Simulation summary

According to DFT-HSE06, a (100) slab of Sc4GeS3 [I4/mmm] (13.1 Å thick layer) has a theoretical bandgap of 0.00 eV.
At the DFT-PBEsol level, a B_Si center (site 4 of 8) in SnGeSi4 [Pm] (substituted fraction x = 1/16) (remark: doubtful) shows a substitution energy E_sub of 0.69 eV.
At the DFT-PBEsol level, a V_Cu^{0} center (16-fold site) in UCu5 [F-43m] (U-rich case, periodic cell with 24 atoms) shows an E_f of 1.26 eV.
According to DFT-PBEsol, Mg6Cd15Sb2Te19 [P1] (pair in the far arrangement) (remark: doubtful) has an E(pair) − E(isolated defects) of 0.454 eV.
According to DFT-PBEsol, Pb substituting for Al (site 3 of 7) in Al7As2Sb5 [R3m] (1 in 21) (remark: doubtful: it relaxed to a cell whose proportions differ from the given one's by over 8%) has a net spin magnetization integrated over the cell of 0.333 μB and a highest spin moment of any atom of 0.042 μB.
At the DFT-r2SCAN level, Cu2ZrSTe2 [C2/m] shows a conduction-band effective mass of 0.94 m0.
According to DFT-r2SCAN, a Nb_Ta center (site 1 of 4) in Ta15W [Pm-3m] (substituted fraction x = 1/30) has a lattice constant a of 6.592 Å, an average of the 8 shortest interatomic distances from the doping site of 2.882 Å and a per-atom volume change ΔV/V_0 of -0.002 %.
According to mTASK, YRhAu2 [I4/mmm] has a D(E) averaged from about 0.2 eV below to about 0.2 eV above E_F of 0.258 states/eV per atom and an average electron speed at the Fermi level of 5.641 10⁵ m/s.